First-principles data

DFT (PBEsol) gives low quartz (silica) a total energy with respect to the C2221 structure of -0.60 meV/atom.